r2SCAN gives the (010) face of ordered Cs$_{0.75}$Na$_{0.25}$Te (Immm, No. 71) (12.9 Å film) an average nearest-neighbor distance ⟨d$_{NN}$⟩ of 3.165 Å, a z$_{max}$ − z$_{min}$ of the slab's atomic positions of 11.85 Å and a minimum distance between any two atoms of 2.781 Å.
r2SCAN gives the (10$\bar{1}$0) face of Cd$_{2}$ZnSe$_{3}$ (P31m, No. 157) (12.6 Å film) an average nearest-neighbor distance ⟨d$_{NN}$⟩ of 2.502 Å, a z$_{max}$ − z$_{min}$ of the slab's atomic positions of 11.11 Å and a minimum distance between any two atoms of 2.375 Å.
HSE06 gives the (110) face of Rb$_{2}$MgCdF$_{6}$ (Fm$\bar{3}$m, No. 225) (6.0 Å film) an average nearest-neighbor distance ⟨d$_{NN}$⟩ of 2.113 Å, a z$_{max}$ − z$_{min}$ of the slab's atomic positions of 5.769 Å and a minimum distance between any two atoms of 1.878 Å.
PBEsol predicts that a (10-11) film of Ta5Nb2Ni6 (about 8 Å thick (on the ordered crystal's own axes), with Ti for the outermost Nb) has an average nearest-neighbor distance ⟨d$_{NN}$⟩ of 2.504 Å, a thickness t measured between outermost atomic centres of 7.524 Å and a nearest-neighbour separation between a substitutional atom and the host film of 2.767 Å.
r2SCAN gives the (001) face of Fe$_{4}$Pd$_{4}$Ni (I4/mmm, No. 139) (5.4 Å film) an average nearest-neighbor distance ⟨d$_{NN}$⟩ of 2.536 Å, a z$_{max}$ − z$_{min}$ of the slab's atomic positions of 3.736 Å and a minimum distance between any two atoms of 2.456 Å.
r2SCAN predicts that the (100) face of V$_{5}$Ir (Cmmm, No. 65) (4.3 Å film) has an average nearest-neighbor distance ⟨d$_{NN}$⟩ of 2.458 Å, a z$_{max}$ − z$_{min}$ of the slab's atomic positions of 2.073 Å and a minimum distance between any two atoms of 2.457 Å.
HSE06 gives the (100) face of K$_{2}$CdSnS$_{4}$ (I$\bar{4}$, No. 82) (10.9 Å film) an average nearest-neighbor distance ⟨d$_{NN}$⟩ of 2.605 Å, a z$_{max}$ − z$_{min}$ of the slab's atomic positions of 9.746 Å and a minimum distance between any two atoms of 2.316 Å.
PBEsol predicts that a slab cut parallel to the (110) plane of NbPd$_{2}$ (about 9 Å thick, with Ta for the outermost Nb) has an average nearest-neighbor distance ⟨d$_{NN}$⟩ of 2.651 Å, a thickness t measured between outermost atomic centres of 6.967 Å and a nearest-neighbour separation between a substitutional atom and the host film of 2.656 Å.
r2SCAN gives a sheet of Hf2Ta2S4Te3Se an average nearest-neighbor distance ⟨d$_{NN}$⟩ of 2.581 Å, a thickness t measured between outermost atomic centres of 3.801 Å, a unit cell dimension a of 7.247 Å, a b of 12.62 Å, a Se–neighbour distance averaged over the 3 closest atoms of 2.619 Å and a Te–neighbour distance averaged over the 3 closest atoms of 2.837 Å.
r2SCAN predicts that the (001) face of TiCoAl (Cmcm, No. 63) (10.0 Å film) has an average nearest-neighbor distance ⟨d$_{NN}$⟩ of 2.388 Å, a z$_{max}$ − z$_{min}$ of the slab's atomic positions of 8.213 Å and a minimum distance between any two atoms of 2.297 Å.
r2SCAN predicts that the (10$\bar{1}$1) face of Nb$_{6}$Ru$_{7}$ (R$\bar{3}$m, No. 166) (4.4 Å film) has an average nearest-neighbor distance ⟨d$_{NN}$⟩ of 2.522 Å, a z$_{max}$ − z$_{min}$ of the slab's atomic positions of 3.459 Å and a minimum distance between any two atoms of 2.476 Å.
r2SCAN predicts that the (11-20) surface of La2PTe (R3m) (8.5 Å film) has an average nearest-neighbor distance ⟨d$_{NN}$⟩ of 2.911 Å, a z$_{max}$ − z$_{min}$ of the slab's atomic positions of 6.739 Å and a minimum distance between any two atoms of 2.800 Å.
r2SCAN gives the (110) face of MgRhSb (F$\bar{4}$3m, No. 216) (10.9 Å film) an average nearest-neighbor distance ⟨d$_{NN}$⟩ of 2.622 Å, a z$_{max}$ − z$_{min}$ of the slab's atomic positions of 8.728 Å and a minimum distance between any two atoms of 2.567 Å.
HSE06 predicts that the (010) face of ordered Cs$_{0.4}$Li$_{0.6}$I (C2/m, No. 12) (4.7 Å film) has an average nearest-neighbor distance ⟨d$_{NN}$⟩ of 2.906 Å, a z$_{max}$ − z$_{min}$ of the slab's atomic positions of 4.806 Å and a minimum distance between any two atoms of 2.662 Å.
r²SCAN+rVV10 gives a sheet of Cu2MoSe4 (I-42m) (4 layers) an average nearest-neighbor distance ⟨d$_{NN}$⟩ of 2.373 Å, a thickness t measured between outermost atomic centres of 18.92 Å and an average layer-to-layer distance of 5.370 Å.
r2SCAN predicts that the (001) face of AuIn (Cmcm, No. 63) (12.8 Å film) has an average nearest-neighbor distance ⟨d$_{NN}$⟩ of 2.807 Å, a z$_{max}$ − z$_{min}$ of the slab's atomic positions of 10.76 Å and a minimum distance between any two atoms of 2.778 Å.
r2SCAN gives the (100) surface of Zr2Co2Au (P4/mbm) (3.4 Å film) an average nearest-neighbor distance ⟨d$_{NN}$⟩ of 2.599 Å, a z$_{max}$ − z$_{min}$ of the slab's atomic positions of 2.030 Å and a minimum distance between any two atoms of 2.547 Å.
r2SCAN predicts that the (110) surface of Pd2Au3CuSn6 (C2/m) (4.1 Å film) has an average nearest-neighbor distance ⟨d$_{NN}$⟩ of 2.673 Å, a z$_{max}$ − z$_{min}$ of the slab's atomic positions of 3.607 Å and a minimum distance between any two atoms of 2.644 Å.
r2SCAN gives the (11$\bar{2}$0) face of CaYSeS (R3m, No. 160) (7.9 Å film) an average nearest-neighbor distance ⟨d$_{NN}$⟩ of 2.737 Å, a z$_{max}$ − z$_{min}$ of the slab's atomic positions of 6.334 Å and a minimum distance between any two atoms of 2.652 Å.
HSE06 predicts that the (100) surface of Ag2CdSiTe4 (I-42m) (6.3 Å film) has an average nearest-neighbor distance ⟨d$_{NN}$⟩ of 2.607 Å, a z$_{max}$ − z$_{min}$ of the slab's atomic positions of 5.669 Å and a minimum distance between any two atoms of 2.526 Å.
PBEsol predicts that the (100) surface of IrPt3 (P4/nmm) (4.1 Å film) has an average nearest-neighbor distance ⟨d$_{NN}$⟩ of 2.599 Å, a z$_{max}$ − z$_{min}$ of the slab's atomic positions of 2.775 Å and a minimum distance between any two atoms of 2.460 Å.
r2SCAN predicts that the (100) face of SrRh$_{2}$Sn$_{2}$ (I4/mmm, No. 139) (8.8 Å film) has an average nearest-neighbor distance ⟨d$_{NN}$⟩ of 2.726 Å, a z$_{max}$ − z$_{min}$ of the slab's atomic positions of 7.235 Å and a minimum distance between any two atoms of 2.556 Å.
r2SCAN predicts that the (11$\bar{2}$0) face of CaYTeSe (R3m, No. 160) (4.2 Å film) has an average nearest-neighbor distance ⟨d$_{NN}$⟩ of 2.806 Å, a z$_{max}$ − z$_{min}$ of the slab's atomic positions of 2.957 Å and a minimum distance between any two atoms of 2.721 Å.
HSE06 gives the (11-20) surface of Lu2Te3 (R-3) (14.6 Å film) an average nearest-neighbor distance ⟨d$_{NN}$⟩ of 2.953 Å, a z$_{max}$ − z$_{min}$ of the slab's atomic positions of 14.29 Å and a minimum distance between any two atoms of 2.843 Å.
HSE06 predicts that the (100) surface of GaAl4As3Sb2 (I-4m2) (8.3 Å film) has an average nearest-neighbor distance ⟨d$_{NN}$⟩ of 2.489 Å, a z$_{max}$ − z$_{min}$ of the slab's atomic positions of 7.287 Å and a minimum distance between any two atoms of 2.429 Å.
HSE06 gives the (110) face of cubic Cs$_{2}$NaAlF$_{6}$ (Fm$\bar{3}$m, No. 225) (12.1 Å film) an average nearest-neighbor distance ⟨d$_{NN}$⟩ of 2.093 Å, a z$_{max}$ − z$_{min}$ of the slab's atomic positions of 11.46 Å and a minimum distance between any two atoms of 1.765 Å.
r2SCAN gives the (11$\bar{2}$0) face of BaSc$_{2}$S$_{3}$ (P$\bar{3}$m1, No. 164) (9.5 Å film) an average nearest-neighbor distance ⟨d$_{NN}$⟩ of 2.626 Å, a z$_{max}$ − z$_{min}$ of the slab's atomic positions of 8.337 Å and a minimum distance between any two atoms of 2.436 Å.
r2SCAN gives the (100) face of Au$_{2}$Zn$_{3}$ (Fdd2, No. 43) (4.6 Å film) an average nearest-neighbor distance ⟨d$_{NN}$⟩ of 2.610 Å, a z$_{max}$ − z$_{min}$ of the slab's atomic positions of 2.508 Å and a minimum distance between any two atoms of 2.562 Å.
r2SCAN predicts that the (11-20) surface of Ti2TaNbC3 (R3m) (7.7 Å film) has an average nearest-neighbor distance ⟨d$_{NN}$⟩ of 2.072 Å, a z$_{max}$ − z$_{min}$ of the slab's atomic positions of 6.269 Å and a minimum distance between any two atoms of 2.008 Å.
r2SCAN gives the (010) face of NbPdSi (Pnma, No. 62) (7.5 Å film) an average nearest-neighbor distance ⟨d$_{NN}$⟩ of 2.474 Å, a z$_{max}$ − z$_{min}$ of the slab's atomic positions of 5.781 Å and a minimum distance between any two atoms of 2.373 Å.
r2SCAN gives the (110) surface of TaMo8 (I4/mmm) (6.7 Å film) an average nearest-neighbor distance ⟨d$_{NN}$⟩ of 2.687 Å, a z$_{max}$ − z$_{min}$ of the slab's atomic positions of 4.386 Å and a minimum distance between any two atoms of 2.678 Å.
r2SCAN gives the (101) surface of La2NiGa10 (I4/mmm) (4.2 Å film) an average nearest-neighbor distance ⟨d$_{NN}$⟩ of 2.574 Å, a z$_{max}$ − z$_{min}$ of the slab's atomic positions of 3.402 Å and a minimum distance between any two atoms of 2.326 Å.